DFT results

LAK gives a neutral O interstitial in GeO2 (Pa-3) (24-atom cell, O-rich) (remark: doubtful: it includes the strain energy of another functional's geometry) a formation energy of 4.79 eV. DFT-PBEsol gives a (100)-oriented surface of WP2 (C2/m) (14.8 Å slab) a surface energy of 1.79 J m-2. DFT-PBE gives a neutral Ti-on-V antisite (6-fold site) in TiV3O8 (Cm) (36-atom cell, from the pure elements) a formation energy of -1.92 eV. PET-OMat-S (machine-learned potential) predicts that a (101)-oriented surface of BaMn2P2 (I4/mmm) (7.2 Å slab) has a surface energy of 1.07 J m-2. DFT (LDA) predicts that Hf5WMo2N8 (Pm) has an electronic DOS in a window of about ±0.4 eV centered on the Fermi energy of 0.293 states/eV per atom and a mixing energy relative to W3MoN4 and Hf3MoN4 in the Pmn21 structure of -76.17 meV atom⁻¹. DFT-PBEsol predicts that Fe incorporated on the Ir sublattice (Fe_Ir) in IrCoSi4 (R-3m) (1/4 substitution) has an a-axis length of 3.839 Å, a length of lattice vector c of 19.05 Å, an average distance from the dopant site to its 8 nearest neighbors of 2.310 Å and a change in average atomic volume of -2.489 %. DFT (LDA) gives a neutral O vacancy (4-fold site) in A-type Y2O3 (P-3m1) (30-atom cell, Y-rich) (remark: doubtful: it includes the strain energy of another functional's geometry) a formation energy of 0.55 eV. HSE06@PBE predicts that a neutral vacancy on the Zr sublattice (V_Zr) in ordered Hf0.5Zr0.5O2 (P-4m2) (periodic cell with 24 atoms) has a theoretical max. energy gap near E_F of 3.452 eV, a theoretical electronic gap between occupied and empty levels of 1.550 eV, a net spin magnetisation per cell of 4 Bohr magnetons and a largest atomic spin magnetic moment of 0.416 Bohr magnetons. DFT-r2SCAN gives a (101)-oriented surface of Ca3Cu2O4Cl2 (I4/mmm) (7.6 Å slab) a workfunction of 5.40 eV. DFT-PBE gives Hf3Zr4ON6 (P1) (large pair separation) (remark: doubtful) a pair interaction energy E_int (negative values indicate attraction) of 0.292 eV. PET-OMat-S+D3(BJ) (machine-learned potential) gives a neutral vacancy on the B sublattice (V_B) in BP (I-4m2) (32-atom supercell at +1.6% equibiaxial strain parallel to (001), P-rich growth conditions) a formation energy of 3.06 eV. optB88-vdW gives FeNi2 (P2/m) a theoretical energy gap of 0.00 eV. PBE+D3(BJ) predicts that a neutral vacancy on the In sublattice (V_In) in beta-InSe (P63/mmc) (periodic cell with 32 atoms) (remark: doubtful: the moment doesn't fit the electron count, so bands are partly filled on this k-mesh) has a net spin magnetisation per cell of 0.556 Bohr magnetons and a largest atomic spin magnetic moment of 0.041 Bohr magnetons. DFT-PBEsol gives the (110) surface of L10 FePt (P4/mmm) (9.5 Å film) (remark: doubtful) a spin polarization near E_F of -51.07 %. DFT (LDA) predicts that a neutral Ni-on-Si antisite (site 1 of 5) in Co4NiSi10 (C2/m) (45-atom cell) has an electronic DOS in a window of about ±0.4 eV centered on the Fermi energy of 0.312 states/eV per atom. DFT-PBE gives a (100)-oriented surface of GaIn2NAs2 (I-4m2) (4.0 Å slab) a surface energy of 0.39 J m-2.